DFT (r2SCAN) gives ZnSe in P42/mnm a n_avg (long-wavelength limit, mean over directions) of 2.455 and an optical birefringence (extraordinary minus ordinary) of 0.008. Experimentally, ZnSe (F-43m) has a refractive index of 2.41 (at 10600 nm). DFT-PBEsol gives LaInSe2 in R-3m a n_avg (long-wavelength limit, mean over directions) of 3.043. DFT-PBEsol gives CaCdSe2 in R-3m a n_avg (long-wavelength limit, mean over directions) of 2.775. DFT-PBEsol gives SrSn2Te3 in C2/m (remark: doubtful) a n_avg (long-wavelength limit, mean over directions) of 4.792.